Computed values

Calculations on Ba3H4S5 (P-3m1) with a calculation of effective masses (r2SCAN on HSE06+D3's structure, without spin-orbit coupling) yield a lowest hole effective mass in any crystal direction of 1.95 m0, a largest principal effective mass of holes of 11.63 m0, an energy separation to the next band at the valence band maximum of 0.00 eV, a minimum energy separation to the next conduction band for states near the CBM of 0.49 eV and a minimum splitting between the top two valence bands near the VBM of 0.00 eV.
With a calculation of effective masses (r2SCAN on HSE06's structure, without spin-orbit coupling), we obtain for Na2Sn2O3 (R32, rhombohedral) a lowest hole effective mass in any crystal direction of 0.26 m0, a largest principal effective mass of holes of 1.57 m0, an energy separation to the next band at the valence band maximum of 2.48 eV, a minimum energy separation to the next conduction band for states near the CBM of 0.16 eV, a minimum splitting between the top two valence bands near the VBM of 2.36 eV and an average effective mass of the heavier carrier (r2SCAN) of 1.36 m0.
With a calculation of effective masses (r2SCAN on HSE06's structure, without spin-orbit coupling), we obtain for Ra2SnO4 (I4/mmm, tetragonal) a lowest hole effective mass in any crystal direction of 1.23 m0, a largest principal effective mass of holes of 1.97 m0, an energy separation to the next band at the valence band maximum of 0.79 eV, a minimum energy separation to the next conduction band for states near the CBM of 1.45 eV and a minimum splitting between the top two valence bands near the VBM of 0.36 eV.
Calculations on Sr2CdZnO4 (P2_1/m, monoclinic) with a calculation of effective masses (r2SCAN on HSE06's structure, without spin-orbit coupling) yield a lowest hole effective mass in any crystal direction of 0.82 m0, a largest principal effective mass of holes of 16.49 m0, an energy separation to the next band at the valence band maximum of 0.13 eV, a minimum energy separation to the next conduction band for states near the CBM of 1.40 eV and a minimum splitting between the top two valence bands near the VBM of 0.00 eV.
Calculations on ordered Sn0.5Ge0.5I2 (P2_1, monoclinic) with a calculation of effective masses (r2SCAN on HSE06+D3's structure, without spin-orbit coupling) yield a lowest hole effective mass in any crystal direction of 0.17 m0, a largest principal effective mass of holes of 1.58 m0, an energy separation to the next band at the valence band maximum of 0.14 eV, a minimum energy separation to the next conduction band for states near the CBM of 0.00 eV, a minimum splitting between the top two valence bands near the VBM of 0.00 eV and a magnitude of the exchange splitting of the conduction band edge of 0.00 eV.
Calculations on SrZnGeO4 (I-4, tetragonal) with a calculation of effective masses (r2SCAN on HSE06's structure, without spin-orbit coupling) yield a lowest hole effective mass in any crystal direction of 5.24 m0, a largest principal effective mass of holes of 7.54 m0, an energy separation to the next band at the valence band maximum of 0.50 eV, a smallest r2SCAN-calculated vertical energy difference between the electron band and the next band near the CB edge of 3.00 eV and a minimum splitting between the top two valence bands near the VBM of 0.36 eV.
Calculations on KHf2N3 (I4/mmm, tetragonal) with a calculation of effective masses (r2SCAN on HSE06's structure, without spin-orbit coupling) yield a lowest hole effective mass in any crystal direction of 0.47 m0, a largest principal effective mass of holes of 1.34 m0, an energy separation to the next band at the valence band maximum of 0.00 eV, a minimum energy separation to the next conduction band for states near the CBM of 1.65 eV and a minimum splitting between the top two valence bands near the VBM of 0.00 eV.
With a calculation of effective masses (r2SCAN on HSE06's structure, without spin-orbit coupling), we obtain for tritin tetraoxide (P2_1/c, monoclinic) a lowest hole effective mass in any crystal direction of 0.62 m0, a largest principal effective mass of holes of 8.18 m0, an energy separation to the next band at the valence band maximum of 0.68 eV, a minimum energy separation to the next conduction band for states near the CBM of 0.47 eV, a minimum splitting between the top two valence bands near the VBM of 0.09 eV and a magnitude of the exchange splitting of the conduction band edge of 0.00 eV.
With a calculation of effective masses (r2SCAN on HSE06's structure, without spin-orbit coupling), we obtain for Cs2YInH6 (Fm-3m, cubic) a lowest hole effective mass in any crystal direction of 0.62 m0, a largest principal effective mass of holes of 0.62 m0, an energy separation to the next band at the valence band maximum of 1.93 eV, a minimum energy separation to the next conduction band for states near the CBM of 0.68 eV, a minimum splitting between the top two valence bands near the VBM of 1.83 eV and an average effective mass of the heavier carrier (r2SCAN) of 0.72 m0.
With a calculation of effective masses (r2SCAN on HSE06's structure, without spin-orbit coupling), we obtain for LiAlSeS (Cc, monoclinic) a lowest hole effective mass in any crystal direction of 0.98 m0, a largest principal effective mass of holes of 8.17 m0, an energy separation to the next band at the valence band maximum of 0.43 eV, a smallest r2SCAN-calculated vertical energy difference between the electron band and the next band near the CB edge of 0.49 eV, a minimum splitting between the top two valence bands near the VBM of 0.17 eV and a magnitude of the exchange splitting of the conduction band edge of 0.00 eV.
With a calculation of effective masses (r2SCAN on HSE06+D3's structure, without spin-orbit coupling), we obtain for NaMgSb (Pnma, orthorhombic) a lowest hole effective mass in any crystal direction of 0.22 m0, a largest principal effective mass of holes of 2.75 m0, an energy separation to the next band at the valence band maximum of 0.19 eV, a minimum energy separation to the next conduction band for states near the CBM of 0.00 eV, a minimum splitting between the top two valence bands near the VBM of 0.09 eV and an average effective mass of the heavier carrier (r2SCAN) of 0.51 m0.
Calculations on RaPoO3 (R3c, rhombohedral) with a calculation of effective masses (r2SCAN on HSE06's structure, without spin-orbit coupling) yield a lowest hole effective mass in any crystal direction of 0.64 m0, a largest principal effective mass of holes of 0.87 m0, an energy separation to the next band at the valence band maximum of 1.39 eV, a minimum energy separation to the next conduction band for states near the CBM of 0.00 eV and a minimum splitting between the top two valence bands near the VBM of 1.25 eV.
With a calculation of effective masses (r2SCAN on HSE06+D3's structure, without spin-orbit coupling), we obtain for Zn2SeBr2 (I-4m2) a lowest hole effective mass in any crystal direction of 0.79 m0, a largest principal effective mass of holes of 2.20 m0, an energy separation to the next band at the valence band maximum of 0.00 eV, a minimum energy separation to the next conduction band for states near the CBM of 1.62 eV and a minimum splitting between the top two valence bands near the VBM of 0.00 eV.
Calculations on CaZn2P2 (P-3m1) with a calculation of effective masses (r2SCAN on HSE06's structure, without spin-orbit coupling) yield a lowest hole effective mass in any crystal direction of 0.33 m0, a largest principal effective mass of holes of 0.65 m0, an energy separation to the next band at the valence band maximum of 0.00 eV, a minimum energy separation to the next conduction band for states near the CBM of 1.52 eV and a minimum splitting between the top two valence bands near the VBM of 0.00 eV.
With a calculation of effective masses (r2SCAN on HSE06's structure, without spin-orbit coupling), we obtain for Zn2Al3Sb3Se2 (C2, monoclinic) a lowest hole effective mass in any crystal direction of 0.32 m0, a largest principal effective mass of holes of 5.75 m0, an energy separation to the next band at the valence band maximum of 0.17 eV, a minimum energy separation to the next conduction band for states near the CBM of 1.69 eV, a minimum splitting between the top two valence bands near the VBM of 0.11 eV and an average effective mass of the heavier carrier (r2SCAN) of 0.64 m0.
With a calculation of effective masses (r2SCAN on HSE06's structure, without spin-orbit coupling), we obtain for MgCd2TeO6 (R3, rhombohedral) a lowest hole effective mass in any crystal direction of 3.98 m0, a largest principal effective mass of holes of 6.64 m0, an energy separation to the next band at the valence band maximum of 0.33 eV, a minimum energy separation to the next conduction band for states near the CBM of 4.00 eV and a minimum splitting between the top two valence bands near the VBM of 0.00 eV.
With a calculation of effective masses (r2SCAN on HSE06's structure, without spin-orbit coupling), we obtain for LaSnSbO6 (P312, trigonal) a lowest hole effective mass in any crystal direction of 3.20 m0, a largest principal effective mass of holes of 5.12 m0, an energy separation to the next band at the valence band maximum of 0.42 eV, a minimum energy separation to the next conduction band for states near the CBM of 1.40 eV and a minimum splitting between the top two valence bands near the VBM of 0.04 eV.
Calculations on Ba2LuSbO6 (Fm-3m, cubic) with a calculation of effective masses (r2SCAN on HSE06's structure, without spin-orbit coupling) yield a lowest hole effective mass in any crystal direction of 2.76 m0, a largest principal effective mass of holes of 2.76 m0, an energy separation to the next band at the valence band maximum of 0.00 eV, a minimum energy separation to the next conduction band for states near the CBM of 0.84 eV, a minimum splitting between the top two valence bands near the VBM of 0.00 eV and a magnitude of the exchange splitting of the conduction band edge of 0.00 eV.
With a calculation of effective masses (r2SCAN on HSE06's structure, without spin-orbit coupling), we obtain for LiInSeS (Pmm2, orthorhombic) a lowest hole effective mass in any crystal direction of 0.36 m0, a largest principal effective mass of holes of 19.14 m0, an energy separation to the next band at the valence band maximum of 0.37 eV, a smallest r2SCAN-calculated vertical energy difference between the electron band and the next band near the CB edge of 1.53 eV, a minimum splitting between the top two valence bands near the VBM of 0.29 eV and a magnitude of the exchange splitting of the conduction band edge of 0.00 eV.
With a calculation of effective masses (r2SCAN on HSE06's structure, without spin-orbit coupling), we obtain for MgZnSn2O6 (R3, rhombohedral) a lowest hole effective mass in any crystal direction of 3.09 m0, a largest principal effective mass of holes of 3.26 m0, an energy separation to the next band at the valence band maximum of 0.22 eV, a minimum energy separation to the next conduction band for states near the CBM of 4.13 eV and a minimum splitting between the top two valence bands near the VBM of 0.06 eV.
Calculations on Sr3GaN3 (P6_3/m, hexagonal) with a calculation of effective masses (r2SCAN on HSE06's structure, without spin-orbit coupling) yield a lowest hole effective mass in any crystal direction of 0.72 m0, a largest principal effective mass of holes of 12.07 m0, an energy separation to the next band at the valence band maximum of 0.11 eV, a minimum energy separation to the next conduction band for states near the CBM of 1.35 eV, a minimum splitting between the top two valence bands near the VBM of 0.00 eV and an average effective mass of the heavier carrier (r2SCAN) of 1.94 m0.
Calculations on cubic monocalcium silicate perovskite with a calculation of effective masses (r2SCAN on HSE06's structure, without spin-orbit coupling) yield a lowest hole effective mass in any crystal direction of 1.52 m0, a largest principal effective mass of holes of 1.52 m0, an energy separation to the next band at the valence band maximum of 0.00 eV, a minimum energy separation to the next conduction band for states near the CBM of 0.72 eV and a minimum splitting between the top two valence bands near the VBM of 0.00 eV.
With a calculation of effective masses (r2SCAN on HSE06's structure, without spin-orbit coupling), we obtain for LaIn3O6 (R3) a lowest hole effective mass in any crystal direction of 2.46 m0, a largest principal effective mass of holes of 11.98 m0, an energy separation to the next band at the valence band maximum of 0.25 eV, a minimum energy separation to the next conduction band for states near the CBM of 3.01 eV and a minimum splitting between the top two valence bands near the VBM of 0.09 eV.
With a calculation of effective masses (r2SCAN on HSE06's structure, without spin-orbit coupling), we obtain for Cs2PdAuCl5 (P4/mmm, tetragonal) a lowest hole effective mass in any crystal direction of 2.53 m0, a largest principal effective mass of holes of 4.29 m0, an energy separation to the next band at the valence band maximum of 0.13 eV, a minimum energy separation to the next conduction band for states near the CBM of 2.51 eV, a minimum splitting between the top two valence bands near the VBM of 0.00 eV and a r2SCAN max(me*, mh*) over all directions of 4.29 m0.